Simulation summary

## PdS2 on PtTe2
r²SCAN+rVV10 with HSE06 band edges results
remark: this method failed a lab check: barrier for holes
valence band offset of the bottom layer with respect to the top layer: 1.627 eV

## R-3m RbSmSe2(10-14) on F-43m Li2AgSb(110)
r²SCAN+rVV10 results
work of separation (WoS): 0.59 J/m^2
shortest nearest-neighbor distance across the interface: 2.47 Å
interfacial dipole shift: -0.32 eV

## interface between W3Ru and a-Al2O3
r²SCAN with HSE06 band edges results
remark: a learned potential made the glass; doubtful
φBp: 4.055 eV

## film of Pt5Ga3 on 3C-SiC(100)
r2SCAN results
interfacial energy γ: 0.51 J/m^2

## a-Al0.5Ta0.5O1.45N0.36/4H-SiC heterojunction
dielectric-dependent PBE0 results
remark: a learned potential made the glass
calculated Eg (insulator): 4.768 eV

## amorphous Sn0.6La0.4O1.8 on 4H-SiC
r2SCAN results
remark: a learned potential made the glass
gate dielectric density: 6.166 g/cm³
high-frequency dielectric constant of the insulator: 3.949

## a-Ga0.7Zr0.3O1.65/GaN heterojunction
r²SCAN with hybrid band edges results
remark: a learned potential made the glass
hole tunneling barrier: 1.24 eV

## a-Mg0.6Zn0.4O0.86N0.1/GaN heterojunction
dielectric-dependent PBE0 results
remark: a learned potential made the glass
calculated Eg (insulator): 3.629 eV

## R-3 ZnPdF6(01-12) on Pnnm FeAs2(010)
r²SCAN+rVV10 results
work of separation (WoS): 1.40 J/m^2
shortest nearest-neighbor distance across the interface: 1.79 Å
interfacial dipole shift: 2.75 eV

## crystalline IrRu on amorphous ZrO2 with 2 O/nm² between them
r²SCAN with HSE06 band edges results
remark: a learned potential made the glass; doubtful
φBp: 2.968 eV

## film of Ag3AsS4(110) on triclinic HfZrO4(101) [baddeleyite (-101)]
r²SCAN+rVV10 with HSE06 band edges results
valence band offset of the film with respect to the substrate: 1.63 eV
conduction band offset of the film with respect to the substrate: -2.15 eV

## ZrGeTe4(010) covered by RbSmS2(0001)
r²SCAN+rVV10 results
work of separation (WoS): 0.22 J/m^2
shortest nearest-neighbor distance across the interface: 3.63 Å
interfacial dipole shift: -2.12 eV

## ZrSe2(0001) covered by HfIr3(100)
r²SCAN+rVV10 results
shortest nearest-neighbor distance across the interface: 2.41 Å
interfacial dipole shift: -0.34 eV

## GaGeTe/GaS bilayer
r²SCAN+rVV10 results
interfacial binding energy (Eb): 12.31 meV Å⁻²
van der Waals gap: 3.793 Å
dipole-induced potential step at the interface: 0.008 eV

## interface between crystalline Zr3WC4 and a-HfO2, interfacial oxygen 2 nm⁻²
r2SCAN results
remark: a learned potential made the glass; this method failed its lab check
effective work function of the metal on the dielectric: 4.918 eV

## β-Al0.75In0.5Ga0.75O3/β-Al0.5In0.25Ga1.25O3 interface (substrate: β-Al0.5In0.25Ga1.25O3(010))
a dielectric-dependent hybrid with spin–orbit coupling results
remark: this method failed a lab check: barrier for holes
valence band offset of the first layer with respect to the second layer: -0.061 eV